Pt-rich antiphase boundary on (1 1 1) with displacement vector 1/2[1 0 0] in fluorite PtAl2
functional: RPBE
remark: not checked against measurements
areal energy of the APB, μ_Al equal to the energy per atom of elemental Al: 0.541 J/m2

Lu-rich antiphase boundary on (1 0 0) with displacement vector 1/2[1 -1 0] in L12 Al3Lu
functional: PBEsol
remark: not checked against measurements
areal energy of the APB, μ_Al equal to the energy per atom of elemental Al: 1.031 J/m2

the a fault with a vector of about [0.43 -0.36 0.5], which began as the Al-rich antiphase boundary on (2 1 0) with displacement vector 1/2[1 -1 1] in CsCl-type IrAl
functional: r²SCAN
remark: not checked against measurements; it slid to another displacement vector as it relaxed
areal energy of the APB, μ_Al equal to the energy per atom of elemental Al: 0.681 J/m2

the antiphase boundary on (3 1 0) with displacement vector 1/2[1 -1 1] in CsCl-type RhAl
functional: r²SCAN
remark: not checked against measurements
E$_{APB}$: 1.953 J/m2